Simulation summary

According to DFT-HSE06, Lu₂HfO₅ (Cm, monoclinic) has a computed band gap of 4.74 eV. At the GLLB-SC level, chalcopyrite GaAlAs₂ shows a computed excess of the least direct gap over the band gap in GLLB-SC of 0.00 eV. At the DFT-r2SCAN level, CrS (R3m) shows an energy of formation of -0.83 eV per atom. Experimentally, CrS (phase not stated) has a formation enthalpy of -150.5 kJ/mol (298.15 K). At the r2SCAN+rVV10 level, NaBiTi₂O₆ (R-3, rhombohedral) shows a shear modulus of 38 GPa and a Young's modulus of 94 GPa.